| formula | symmetry | theory | remark | bulk modulus B [GPa] |
|---|---|---|---|---|
| platinum monosilicide | P6_3/mmc | PET-OMat-S (machine-learned potential) | - | 170 |
| Na3Te4V | I-43m | r²SCAN | - | 19 |
| CdGaHf4N2 | P-6m2 | PET-OMat-S (machine-learned potential) | - | 140 |
| CaCl6Ni | R-3 | PBEsol | - | 32 |
| C3Cr4N3V2 | P3m1 | r²SCAN | - | 355 |
| AlFS | P-1 | PET-MAD-S 1.6+D3(BJ) (machine-learned potential) | - | 31 |
| TaCu5 | P-62m | ADP (force field) | doubtful: it relaxed to a cell whose proportions differ from the given one's by over 8% | 310 |
| BiIn2LaSe4 | P2/m | PBEsol | - | 39 |